First-principles data

At the DFT (LDA) level, Cu2HfWO6 (space group R-3) (remark: doubtful) shows a hole eff. mass (directional harmonic avg.) of 2.136 m_e.
According to DFT (LDA), MgZnO2 (space group P-3m1, trigonal) has a hole eff. mass (directional harmonic avg.) of 1.208 m_e.
According to revPBE, AgAu3O2 (space group R-3m, rhombohedral) has a hole eff. mass (directional harmonic avg.) of 0.449 m_e.
At the DFT-PBE level, TaNbN2 (space group C2) (-3.6% uniaxial strain along [100], other dimensions held) shows a hole eff. mass (directional harmonic avg.) of 0.758 m_e, a strain-induced change in total energy of 33.33 meV per atom and a uniaxial normal stress (compression negative) of -27.79 GPa.
At the DFT (LDA) level, high tridymite (SiO2) (remark: doubtful) shows a hole eff. mass (directional harmonic avg.) of 1.449 m_e.
At the DFT (r2SCAN) level, a sheet of PbSe (in-plane ε_xx = ε_yy = +1.2%) shows a hole eff. mass (directional harmonic avg.) of 0.160 m_e, a strain-induced change in total energy of 3.095 meV per atom and a mean normal membrane stress (tension positive) of 0.862 N/m.
According to revPBE, GeSi5N8 (space group Pm, monoclinic) ((001)-plane biaxial strain: +3%, cell clamped out of plane) has a hole eff. mass (directional harmonic avg.) of 1.064 m_e.
At the DFT (LDA) level, KLiTaNbS6 (space group R3) shows a hole eff. mass (directional harmonic avg.) of 1.042 m_e.
At the DFT (LDA) level, KInTe2 (space group I4/mcm, tetragonal) shows a hole eff. mass (directional harmonic avg.) of 0.528 m_e.
According to DFT (r2SCAN), α-PbO2-type SnO2 (remark: doubtful) has a hole eff. mass (directional harmonic avg.) of 2.236 m_e.
According to DFT (r2SCAN), MgCd5S3Se3 (space group P3m1, trigonal) has a hole eff. mass (directional harmonic avg.) of 0.377 m_e.
At the mBJ level, Sc2GaAlSe6 (space group Cm, monoclinic) shows a hole eff. mass (directional harmonic avg.) of 1.167 m_e.
According to DFT-PBE, YScAlInN4 (space group Cm, monoclinic) (-1.2% axial strain in the [001] direction) has a hole eff. mass (directional harmonic avg.) of 0.627 m_e, a strain-induced change in total energy of 0.712 meV per atom and a uniaxial normal stress (compression negative) of -1.425 GPa.
According to DFT-PBE, Pb3HfZr2O9 (space group Cmmm) (remark: doubtful) has a hole eff. mass (directional harmonic avg.) of 2.352 m_e.
According to PBE+D3(BJ), W2Se3Te (space group Pmm2, orthorhombic) (remark: doubtful) has a hole eff. mass (directional harmonic avg.) of 1.005 m_e.
According to DFT (LDA), YNbO4 (space group Cmmm) has a hole eff. mass (directional harmonic avg.) of 2.047 m_e.
At the DFT-PBE level, YScGaN3 (space group Imm2) shows a hole eff. mass (directional harmonic avg.) of 0.571 m_e.
At the DFT (r2SCAN) level, defect chalcopyrite ZnGa2S4 (space group I-4) (-1% uniaxial strain along [100]) shows a hole eff. mass (directional harmonic avg.) of 0.649 m_e, a strain-induced change in total energy of 0.374 meV per atom and a uniaxial normal stress (compression negative) of -0.497 GPa.
According to optB88-vdW, SnGe7SSe7 (space group Pm, monoclinic) has a hole eff. mass (directional harmonic avg.) of 0.442 m_e.
According to DFT (r2SCAN), CsRbPtI6 (space group F-43m, cubic) (-2.4% (111) biaxial strain) (remark: doubtful) has a hole eff. mass (directional harmonic avg.) of 0.842 m_e.
At the DFT-PBEsol level, Sc4GaN5 (space group R3m, rhombohedral) shows a hole eff. mass (directional harmonic avg.) of 2.181 m_e.
According to LAK, LuSi2TaO8 (space group I-4m2) (remark: doubtful) has a hole eff. mass (directional harmonic avg.) of 2.532 m_e.
At the DFT-PBEsol level, Pb3Ti2SnO9 (space group P4/mmm) (remark: doubtful) shows a hole eff. mass (directional harmonic avg.) of 0.466 m_e.
At the DFT-PBE level, BaPbSn2O6 (space group Pm, monoclinic) shows a hole eff. mass (directional harmonic avg.) of 1.311 m_e.